HfAu2Zn in Fm-3m, (110) surface, 4.6 Å film
functional: DFT (PBEsol)
workfunction: 4.5 eV

SrLa4Pt4, (100) film, about 10 Å thick (on the ordered crystal's own axes), with Y for the outermost La
functional: DFT (PBEsol)
workfunction: 3.2 eV